compound & symmetry & case & functional & remark & result \\
\hline
amorphous In-Zn-O with In:Zn = 5:1 & - & O atom (neighbours In at 2.18 Å (which has 6 O), In at 2.19 Å (5 O), In at 2.21 Å (5 O), In at 2.36 Å (5 O); 3.35 Å from the defect) at an O vacancy holding one H (charge +1; as H on metal; the missing O was bonded to 1 In and 2 Zn; nearest metals Zn at 1.8 Å, Zn at 1.9 Å, In at 2.0 Å, In at 3.2 Å and In at 3.7 Å) & HSE06 on r2SCAN geometries & such values missed their lab check; a learned potential made the glass; the sign means little, as η is near 1 & C_Q (e²qQ/h) of ¹⁷O 2.02 MHz; EFG asymmetry parameter η 0.96 \\
the gas-phase ligand exchange Co(CH2CHCH2)(CO)3 + SiCl4 → CoCl(CO)3 + SiCl3CH2CHCH2 & - & - & ωB97X-D3(BJ) & - & Δ$_{r}$S(298 K, 1 bar) 71.0 J/(mol K); zero-point vibrational energy contribution to the heat of reaction -9.9 kJ/mol \\
4H-SiC & - & $\mathrm{Mg_{Si}}$–$\mathrm{B_{C}}$ pair, on the quasi-cubic site of C and the quasi-cubic site of Si, net spin 1 μB at charge -2 and 0 μB at charge -3 & HISS + one-dimensional multiphonon theory with HSE06 coupling & the pair isn't bound at some charges; such values missed their lab check badly, and real capture can be far faster & direct MPE electron capture cross section at 300 K (initial charge -2) 7.5e-20 cm² \\
aqueous [Ge(OH)$_{5}$]⁻ + C$_{2}$H$_{5}$NO$_{2}$ ⇌ [Ge(C$_{2}$H$_{3}$NO$_{2}$)(OH)$_{3}$]⁻ + 2 H$_{2}$O & - & ligand, in any protonation state: acetohydroxamate & ωB97M-V/C-PCM//B3LYP-D4 with no outer waters & not checked against measurements, and ωB97M-V/SMD's mean absolute error on binding constants is 9.3 log units & base-10 logarithm of the equilibrium constant at 25 °C 6.8 \\
zinc-blende ZnSe & F-43m & Pb on Zn's site, in its lowest form at each charge & r²SCAN & not checked against measurements & elastic dipole P at charge 0, with P$_{ij}$ = P δ$_{ij}$ (positive for expansion of the host) 10.8 eV \\
wurtzite AlN & No. 186 & $\mathrm{H_{i}}$–$\mathrm{Mg_{Al}}$ pair, charge -1, spin 1/2, about Cs symmetry, nucleus: N with 3 Al at 1.84 to 1.87 Å, 1 Mg at 2.04 Å and 1 H at 2.07 Å, 2.07 Å from the atom with the most spin, mean of 2 alike & HSE & this charge is never the stable one & net p-electron spin within the atom's projector augmented-wave sphere 0.064 electrons \\
α-cristobalite SiO$_{2}$(101) with 4.9 Q³ silanols/nm² & - & O atom (in HMnO; bonded to H and Mn; accepting an H bond from O) of the adsorbed product of the step O-Mn(EtCp)* + H2O → O-Mn(OH)* + EtCpH (earlier: Mn(EtCp)2 binds at O-H and loses EtCp as EtCpH), θ = 0.61 nm⁻² & r2SCAN on r2SCAN+rVV10 geometries & the product may have lower forms & ground-state Bader charge of O -1.30 e; final-state Bader charge of O, including the core-hole charge -0.77 e; extra electrons in the adsorbate's Bader volumes with the core hole relative to the ground state (overestimate of charge transfer) 0.22 \\
dissociation of TaNI$_{4}$* into TaNI$_{3}$* and I* on N-terminated ε-TaN(10$\bar{1}$1) & - & - & optB88-vdW//rev-vdW-DF2 & this method puts whole depositions too far uphill & reaction energy with each species adsorbed separately -1.37 eV \\
second intermediate state on the reaction path for Ta–O bond rupture by H$_{3}$PO$_{4}$ in water-solvated TaO(OH)$_{2}$-OTaO(OH)$_{2}$ (cluster model for Ta$_{2}$O$_{5}$) & - & 1 further explicit water, etchant at 1 mol/L, a path on which the metal first binds the new group; at this point: with the bond whole and a new group other than water on the metal & ωB97M-V/SMD//B3LYP-D4 & - & Ta-O WBO (bond to leaving group) 0.59; intrinsic atomic orbital (IAO) charge on the Ta center 2.00 e; IAO charge q(O) of the leaving atom -0.79 e \\
slab model of the antipolar orthorhombic Pbca ZrO$_{2}$ (001) surface (free-standing, 6 cation layers) & - & Miller indices based on a 10.1 × 5.3 × 5.1 Å unit cell, unpassivated, 2 Y_Zr + 1 V_O per 53 Å² cell, Y in the first subsurface cation layer & PBEsol on r2SCAN+rVV10 geometries & not checked against measurements & energy of solution of cubic bixbyite Y$_{2}$O$_{3}$ with formation of monoclinic ZrO$_{2}$ -0.276 eV per Y; E$_{vac}$ offset change vs. undoped film (dopant-side face − far face) 1.02 eV \\
zero-bias junction of w-Al$_{0.67}$Sc$_{0.33}$N(0001) with Ti-terminated TiN(111) on both sides & - & 8 cation monolayers, minority cation in zigzag chains, rock-salt TiN adapted to the film's in-plane lattice, sharp single-domain model, top contact with its interfacial metal plane replaced by Pt, polarization pointing from the bottom interface toward the top & PBEsol on r2SCAN+rVV10 geometries & the same calculation in HSE06 missed its lab check; the electrode is strained by up to 5.6%; an electrode reconstructed & electron SBH at the interface on the tail side of the polarization vector 0.50 eV; electron barrier height for polarization directed toward the interface 1.99 eV; E$_{F}$ − E$_{V}$ at the interface that the polarisation points away from 2.38 eV; E$_{F}$ − E$_{V}$ at the interface that the polarisation points towards 0.89 eV \\
second transition state in the aqueous cleavage of the Ge-O bond of Ge(OH)F2-OSiH3 (a cluster model of SiGe's oxide) by OH⁻ & - & 3 further explicit waters, etchant at 1 mol/L, associative path; at this point: 2 H transfers & ωB97M-V/SMD//B3LYP-D4 & - & Ge-O WBO (bond to leaving group) 0.70; intrinsic atomic orbital (IAO) charge on the Ge center 1.79 e; IAO charge q(O) of the leaving atom -0.99 e \\
hydroxylated m-HfO$_{2}$(001) at a bridging OH coverage of 7.6 nm⁻² & - & N atom (in C4H12HfN2; bonded to 2 C and Hf, and to Hf of the surface) of the adsorbed product of the step O-H* + O-Hf(NMe2)3* → (O)2Hf(NMe2)2* + HNMe2 (earlier: Hf(NMe2)4 binds at O-H and loses NMe2 as HNMe2), θ = 0.95 nm⁻² & HSE06 ΔSCF on r2SCAN+rVV10 geometries & its lab check passed, but had no case like this; the product may have lower forms & N 1s binding energy (referenced to the vacuum level of the adsorbate-free surface, calibrated to one measured line) 403.14 eV \\
atomic Ir adsorbed on Ir(211) precovered with 3.7 O per nm² & - & 1.09 nm² cell & r2SCAN+rVV10//rev-vdW-DF2 & the same calculation in rev-vdW-DF2 missed its lab check on clean surfaces & E$_{form}$ relative to bulk Ir 0.66 eV; change in E$_{ads}$ with respect to the pristine surface (positive = less strongly bound) 0.15 eV \\
GaInZnO$_{4}$ & No. 160 & point defect $\mathrm{Ta_{Zn}}$, ordered host, 1×10²⁰ defects per cm³ in charge state +3, excluding free-carrier scattering & PBEsol (partly with r2SCAN force constants) + T-matrix and Boltzmann transport & the same calculation in r2SCAN missed its lab check on dopants that give free carriers; the real, disordered material conducts heat much less well & mean phonon-defect scattering rate τ⁻¹ at 1.5 THz from the mass perturbation V$_{M}$ alone 4.1 ns⁻¹ \\
uncoated beta-Mo$_{2}$N(001) & - & ordered monolayer of the thiol C4H10S (R-SH → RS* + ½ H2, R = butyl), packing density 3.69 molecules/nm², 2 per supercell & optB88-vdW on rev-vdW-DF2 geometries & not checked against measurements; r2SCAN+rVV10's magnetism here may be an artefact; noisy by about 0.05 eV & substrate work function before coating 4.15 eV \\
gas-phase proton-transfer reaction WCl$_{3}$F$_{2}$ + HF → WCl$_{2}$F$_{3}$ + HCl & - & - & ωB97X-D3(BJ) & - & Δ‡S at 298 K and 1 bar (doublet PES, referenced to separated reactants) -148.1 J/(mol K); zero-point energy correction to the activation enthalpy from separated reactants (doublet pathway) -3.0 kJ/mol \\
elementary step BF$_{2}$* + * → BF* + F* on Rh(100) & - & - & rev-vdW-DF2 & this method missed its lab check & activation energy from the adsorbed reactant 0.74 eV \\
bilayer of BiTeBr (Br-Bi-Te from the bottom) on BiTeBr (Te-Bi-Br from the bottom) sliding from AbC AcB to AbC BaC stacking & - & stacking listed bottom to top, anions in uppercase & LDA & not checked against measurements & second-order 2D elastic constant C$_{11}$ of a single sheet 30.6 N/m; second-order 2D elastic constant C$_{12}$ of a single sheet 8.3 N/m \\
reaction Ru(C6H6)(tmm)* → Ru(C6H6)* + tmm* on Ru(0001) precovered with 7.5 CO per nm² & - & 1.59 nm² cell, tmm: trimethylenemethane & RPBE//rev-vdW-DF2 & the path may rise further; only an estimate, as no saddle converged; the reactant is unbound in this method, so this means little & activation energy from the adsorbed reactant 5.09 eV \\
amorphous Ga-Zn-O with Ga:Zn = 2:1 & - & O atom (bonded to 2 Ga and 1 Zn; 3.56 Å from the defect) at an O vacancy with one H 2.6 Å away (charge -1; as H on metal; the missing O was bonded to 3 Ga; the metals nearest to the vacant site are Ga at 1.4 Å, Ga at 1.6 Å, Ga at 2.2 Å, Ga at 3.4 Å and Zn at 3.4 Å) & HSE06 on r2SCAN geometries & such values missed their lab check; a learned potential made the glass; metals trap two of the electrons & C_Q (e²qQ/h) of ¹⁷O 5.10 MHz \\
PbZrO3 & Pbam & interstitial Ru & r²SCAN & - & Bader charge on Ru for defect charge state q = +5 1.55 e; Bader charge on Ru for defect charge state q = +2 0.70 e; Bader charge on Ru for defect charge state q = +1 0.52 e; Bader charge on Ru for defect charge state q = 0 0.31 e; Bader charge on Ru for defect charge state q = -2 -0.36 e; Bader charge on Ru for defect charge state q = -4 -0.39 e \\
W/o-Hf$_{0.5}$Zr$_{0.5}$O$_{2}$/W stack in short circuit ((001)-oriented Pca2_1 film, (110)-oriented metal) & - & 8-cation-plane film, ordered cation arrangement, bcc W electrodes strained in-plane to match the film, sharp interfaces, single domain, P referenced to the cubic fluorite phase and pointing up, O interstitial between cation planes 6 and 7 counted from the bottom, 1 per 79 Å², charge-neutral supercell & r2SCAN+rVV10 & not checked against measurements; the added atom left the layer that it was put in & added-O to nearest-Zr distance (relaxed) 1.99 angstrom; distance from the added O to the nearest O (after relaxation) 2.35 Å; added-O to nearest-Hf distance (relaxed) 2.04 angstrom \\
rocksalt PbSe & No. 225 & point defect $\mathrm{W_{Pb}}$ & HSE & a charge may not be stable; this method missed its lab check on levels & ZPL position for electron capture by a center of charge +2 0.38 eV; Franck–Condon relaxation energy on electron trapping by the +2 charge state 0.26 eV; avg. phonon energy (e⁻ capture at q = +2) 17 meV; lower limit on the Huang–Rhys factor for electron capture by a center of charge +2 15.2; classical ΔE$_{b}$ for nonradiative electron capture at charge +2 0.01 eV \\